{"formula": "CrVW2O8", "sg": "Cmmm", "xc": "r2SCAN+U", "maximum local magnetic moment [Bohr magnetons]": 2.47, "μ_0M [T]": 0.63, "energetic preference for ferromagnetism over the lowest-lying alternative ordering [meV per magnetic atom]": 6}
{"formula": "YNiIn", "sg": "P-62m", "case": "(20-21)-oriented surface, no spin", "xc": "r²SCAN", "surface formation energy [J/m²]": 1.26}